Crystal; Space group; Theory; Remark; Highest zone-center phonon frequency [cm⁻¹]
cubic Hf-Ag compound HfAg₃; Pm3̄m, cubic; DFT-PBE; without LO-TO splitting; 126
trigonal InYAl₄N₆ (indium yttrium aluminum nitride); P3m1, trigonal; PET-MAD-S 1.6 (machine-learned potential); without LO-TO splitting; 846